We ran r²SCAN+rVV10//rev-vdW-DF2 on CH3CHCH on the Si-terminated (111) surface of CoSi2 (remark: the same calculation in rev-vdW-DF2 missed its lab check) and found that its formation energy relative to CH4(g) and H2(g) is 2.30 eV.
When Pt(111) with adsorbed AlH is calculated with r²SCAN+rVV10//rev-vdW-DF2 (remark: the same calculation in rev-vdW-DF2 missed its lab check), the reaction energy for formation from Al(s) and H2(g) is -2.21 eV.